PBEsol gives orthorhombic Al2In3P4Sb in Imm2, orthorhombic a lowest zone-center optical phonon frequency (negative if imaginary) of 39.69 cm-1, an average κ_L at 300 K of 15.15 W m⁻¹ K⁻¹ and an average lattice thermal conductivity of the isotopically pure crystal at 300 K of 15.22 W m⁻¹ K⁻¹.
PET-OMat-S (machine-learned potential) predicts that Al3As2Sb in I-4m2 has a lowest zone-center optical phonon frequency (negative if imaginary) of 69.95 cm-1.